r2SCAN+rVV10 predicts that Ba3Zn2Bi4 (space group #12) has a nearest-neighbour Zn–Bi distance of 2.81 Å and a nearest-neighbour Ba–Bi distance of 3.51 Å.
r2SCAN meta-GGA predicts that Sc4IrPd2Ag (space group #166) has a volume-specific absorption cross-section σ_abs/V of a small sphere in H₂O (400–700 nm) of 27 μm²/μm³ and a volume-specific absorption cross-section σ_abs/V of a small sphere in H₂O (700–1350 nm) of 6.9 μm²/μm³.
r2SCAN meta-GGA predicts that trigonal Cr5S6 has an electric field gradient V_zz at S of -3.22 ×10²¹ V/m², a (V_xx − V_yy)/V_zz at the S site of 0.28, a magnitude of the S quadrupole coupling constant of 5.41 MHz and a max. NQR freq. (S) of 2.74 MHz.
r2SCAN+U predicts that LaCeMo2O8 (space group I-4) has an average atomic basin volume of lanthanum from Bader analysis of 17.5 Å^3, an average atomic basin volume of cerium from Bader analysis of 16.9 Å^3, an average atomic basin volume of molybdenum from Bader analysis of 11.2 Å^3 and an average atomic basin volume of oxygen from Bader analysis of 14.0 Å^3.